{"compound": "N2 on N(CH3)2-precovered Mo(110) (4.5 N(CH3)2/nm²)", "system": "1.12 nm² cell", "method": "RPBE//rev-vdW-DF2", "remark": "the same calculation in rev-vdW-DF2 missed its lab check on clean surfaces", "E_ads (negative if bound) [eV]": -0.18, "coverage-induced change in adsorption energy from the clean surface (positive if weaker) [eV]": 0.60}
{"compound": "beta-Ga2O3", "system": "Ti_Ga-V_Ga complex, in its lowest form at each charge", "method": "HSE06", "remark": "the spin is unsure; the supercell may bias an open shell's anisotropy; not checked against measurements", "formation energy change ΔE_form at the VBM for defect charge +1 and a -1.5% hydrostatic change in cell volume [meV]": 0, "formation energy change ΔE_form at the VBM for defect charge +1 and a +1.5% hydrostatic change in cell volume [meV]": -17, "formation enthalpy change of the defect in charge state +1 with -2% equibiaxial strain in the (001) plane, Fermi energy at the valence-band edge [meV]": -138, "formation enthalpy change of the defect in charge state +1 with +2% equibiaxial strain in the (001) plane, Fermi energy at the valence-band edge [meV]": 191, "strain-induced shift in formation energy for charge state q = +1 with E_F at the valence band maximum, uniaxial stress along [100], ε = -1% [meV]": 26, "strain-induced shift in formation energy for charge state q = +1 with E_F at the valence band maximum, uniaxial stress along [100], ε = +1% [meV]": -24}
{"compound": "monoclinic ZrO2", "system": "Au_Zr defect, net spin 1 μB at charge -2 and 0 μB at charge -3, in a metastable form at charge -3", "method": "HISS", "remark": "the host also self-traps holes; such values missed their lab check", "free-to-bound emission linewidth at 0 K (hole capture in charge state -3) [eV]": 0.52}
{"compound": "InGaZnO4 with an amorphous structure", "system": "O atom (bonded to 1 Ga and 3 Zn; 2.78 Å from the defect) at an O vacancy with one H 3.4 Å away (charge -1; as H on metal; the missing O was bonded to 3 In and 1 Ga; the metals nearest to the vacant site are Ga at 1.5 Å, Zn at 1.9 Å, Ga at 2.2 Å, Zn at 3.2 Å and Ga at 3.3 Å)", "method": "HSE06 on r²SCAN geometries", "remark": "such values missed their lab check; a learned potential made the glass; metals trap two of the electrons, and in HSE06 such forms are almost never as stable as charge +1", "¹⁷O quadrupole coupling constant (C_Q) [MHz]": -3.37}
{"compound": "InAs (F-43m) with Sc on 3.12% of the In sites (5.6×10²⁰ cm⁻³)", "system": "periodic array of neutral dopants, at the undoped r2SCAN+rVV10 lattice", "method": "r2SCAN", "remark": "not checked against measurements", "mean normal strain (ε_xx + ε_yy + ε_zz)/3 on freeing the cell [%]": 0.002, "dopant-induced linear strain normalized to dopant density [Å³]": 0.03, "calculated strain-induced band-gap shift (dopant lattice strain only) [eV]": 0.000}
{"compound": "adsorbate-free TiC(100)", "system": "ordered monolayer of the carboxylic acid C13H26O2 (R-COOH → RCOO* + ½ H2, R = dodecyl), 5.36 molecules per nm², 1 per cell", "method": "BEEF-vdW on rev-vdW-DF2 geometries", "remark": "not checked against measurements", "average reaction energy per adsorbate (uncoated surface and gas as reference, negative = favourable) [eV]": -1.33, "bare-surface work function Φ_0 [eV]": 4.64}
{"compound": "HfZrO4", "space_group": "Pc, no. 7", "system": "Ta_Hf-V_O complex, polar orthorhombic phase, Hf and Zr in alternate (001) planes, charge -2, spin 1/2, on the O site with 1 Hf and 2 Zr at a mean 2.11 Å, about C1 symmetry, nucleus: O with 2 Zr at 2.08 to 2.20 Å, 1 Hf at 2.15 Å and 1 Ta at 2.38 Å, 2.38 Å from the atom with the most spin", "method": "HSE06", "net p-electron spin within the atom's projector augmented-wave sphere [electrons]": 0.008}
{"compound": "single Al adatom at an A step (with a square microfacet) of Re(0001)", "method": "transition-state theory on RPBE with r²SCAN+rVV10's prefactor", "remark": "the same calculation in r2SCAN+rVV10 missed its lab check on barriers", "terrace diffusion hop rate per path at 25 °C [s⁻¹]": 2.9e+10, "terrace diffusion hop rate per path at 100 °C [s⁻¹]": 7.4e+10}